Calculated properties

## Fe3Co2 (space group C2/m)
PET-OMat-S (machine-learned potential) results
bulk modulus: 175 GPa

## ordered Sc0.75In0.25N (space group No. 221), -2.4% equibiaxial strain in (001), other strain components zero
mBJ results
remark: doubtful: the result may have an error that comes from the set-up or the analysis
electron effective mass: 0.43 m_e